First-principles data

HSE run on ThZn4 (I4/mmm) finished: DOS near EF (about ±0.2 eV) = 0.374 states/eV per atom
GGA-PBEsol run on (11-20) NiCu4Al2 surface (R3m), 5.3 Å film finished: DOS near EF (about ±0.2 eV) = 0.506 states/eV per atom
r²SCAN+SOC run on Hf4AlP (I422) finished: DOS near EF (about ±0.2 eV) = 0.356 states/eV per atom
rev-vdW-DF2 run on HfZr2Rh3, (001) slab, about 15 Å thick (on the ordered crystal's own axes) finished: DOS near EF (about ±0.2 eV) = 0.555 states/eV per atom
HSE run on Pt2NiCu3 (C2/m) finished: DOS near EF (about ±0.2 eV) = 0.342 states/eV per atom
BEEF-vdW run on LuAgSn, (10-10) slab, about 8 Å thick finished: DOS near EF (about ±0.2 eV) = 0.640 states/eV per atom
HSEsol run on SrScIn, (100) slab, about 7 Å thick (on the ordered crystal's own axes), with Sn for the outermost In finished: DOS near EF (about ±0.2 eV) = 0.780 states/eV per atom
GGA-PBEsol run on Sc5Co4Cu (P4/mmm), (101) surface, 12.0 Å film finished: DOS near EF (about ±0.2 eV) = 0.755 states/eV per atom
HSE run on Nb10Mo (C2/m), (001) surface, 12.3 Å film finished: DOS near EF (about ±0.2 eV) = 0.964 states/eV per atom
WC run on Rh4Co5 (I4/mmm) finished: DOS near EF (about ±0.2 eV) = 1.426 states/eV per atom, electron spin polarization in an energy window around EF = -14.20 %, maximum local spin moment = 1.603 Bohr magnetons
GGA-PBEsol run on Mg4ZnGa, (110) slab, about 12 Å thick, with In for the outermost Ga (remark: doubtful) finished: DOS near EF (about ±0.2 eV) = 0.467 states/eV per atom
HSE run on (001) CaZn3Ge2 surface (C2/m), 13.5 Å film finished: DOS near EF (about ±0.2 eV) = 0.219 states/eV per atom
sX-LDA run on (111) AuCu3-type YTl3 surface (Pm-3m), 10.8 Å film (remark: doubtful) finished: DOS near EF (about ±0.2 eV) = 0.585 states/eV per atom
WC run on Hf2TiN2 (C2/m) finished: DOS near EF (about ±0.2 eV) = 0.429 states/eV per atom
r²SCAN run on TaSnSe4 (C2/m), two-dimensional (2D) nanosheet, 3 layers finished: DOS near EF (about ±0.2 eV) = 0.401 states/eV per atom
DFT-LDA run on (110) Ta2Nb2Ru surface (I4/mmm), 9.0 Å film finished: DOS near EF (about ±0.2 eV) = 1.021 states/eV per atom
GGA-PBEsol run on ZrMoSi (Pnma), (001) surface, 4.1 Å film finished: DOS near EF (about ±0.2 eV) = 0.969 states/eV per atom
r²SCAN run on TiGe (Cmcm), (001) surface, 12.8 Å film finished: DOS near EF (about ±0.2 eV) = 0.468 states/eV per atom
r²SCAN run on (10-10) Sc3RhPd2Ga3 surface (P-62m), 12.6 Å film finished: DOS near EF (about ±0.2 eV) = 0.617 states/eV per atom
r²SCAN+SOC run on (10-10) ScIrGa surface (P-62m), 18.2 Å film finished: DOS near EF (about ±0.2 eV) = 0.595 states/eV per atom
GGA-PBEsol run on MgRuNiAl (F-43m) finished: DOS near EF (about ±0.2 eV) = 0.397 states/eV per atom, average band velocity magnitude at EF = 5.833 10⁵ m/s, Hill shear modulus = 87.66 GPa, E_VRH = 221.5 GPa, elastic stiffness coefficient c11 = 246.5 GPa, elastic stiffness coefficient c12 = 110.9 GPa
r²SCAN run on (101) Co5BSi2 surface (I4/mcm), 3.8 Å film finished: DOS near EF (about ±0.2 eV) = 0.443 states/eV per atom, electron spin polarization in an energy window around EF = -22.04 %, maximum local spin moment = 1.708 Bohr magnetons
r²SCAN run on Pt2Cu (Cmcm), (001) surface, 5.8 Å film finished: DOS near EF (about ±0.2 eV) = 1.125 states/eV per atom
MS1 run on (100) VRh8 surface (I4/mmm), 8.0 Å film finished: DOS near EF (about ±0.2 eV) = 1.075 states/eV per atom